formula	case	functional	remark	result
aqueous Si–N bond cleavage in Si(NHSiH3)2(OH)-NHSiH3 (Si3N4 cluster model) by H2O with the assistance of H2SO4	associative route in 1 M pre-associated etchant with 3 extra explicit solvent waters	PBE0-D3(BJ)/SMD//B3LYP-D4	this method missed its lab check; the change with temperature is unreliable; ωB97M-V's Si-N barriers are far below those from measured etch rates	log₁₀(k_TST/s⁻¹) per bond (80 °C, [preassociated etchant] = 1 M) 5.8; log₁₀(k_TST/s⁻¹) per bond (160 °C, [preassociated etchant] = 1 M) 5.3
Si–Ge bond oxidation by aqueous H2O2/HCl in the SiH2(GeH3)-GeH3 cluster model of SiGe	microsolvated by 3 additional waters, 1 M etchant with its components preassociated, oxidation in a single step	LC-ωPBE-D3(BJ)/SMD//B3LYP-D4	this method missed its lab check; the change with temperature is unreliable; ωB97M-V's barriers for Ge and SiGe are far above those from measured etch rates	log₁₀(k_TST/s⁻¹) per bond (80 °C, [preassociated etchant] = 1 M) -12.5
HO2⁻ oxidation of the germanium–hydrogen bond of GeH(GeH3)2-H, a cluster representing germanium, in aqueous medium	no further explicit waters, etchant at 1 mol/L, one-step oxidation	PBE0-D3(BJ)/SMD//B3LYP-D4	this method missed its lab check; the change with temperature is unreliable; B3LYP-D4 and ωB97M-V disagree, so the saddle may be misplaced; with so few waters the separated reactants lie too high, so the etchant seems too reactive; ωB97M-V's barriers for Ge and SiGe are far above those from measured etch rates	lg(k/s⁻¹) per bond from Eyring theory at 80 °C and c(etchant) = 1 mol/L -0.5
cleavage of the Si–N bond by aqueous F⁻ in the Si(NH2)3-NHBH2 cluster model of SiBN	explicit solvation by 3 further H2O, 1 mol dm⁻³ etchant, by an associative mechanism	ωB97M-V/C-PCM//B3LYP-D4	this method missed its lab check; the change with temperature is unreliable; ωB97M-V's Si-N barriers are far below those from measured etch rates	lg(k/s⁻¹) per bond from Eyring theory at 80 °C and c(etchant) = 1 mol/L -6.9